Computed values

formula & case & method & remark & defect effective U parameter centered on charge state 0 [eV] \\
\hline
C_Si near the 4H-SiC(1$\bar{1}$00)/SiO$_2$ interface & distance to interface 2: 5.6 Å, within 4H-SiC, site coordination: 4 C & r²SCAN & one site in one model; the same calculation in HSE06 missed its lab check & 3.90 \\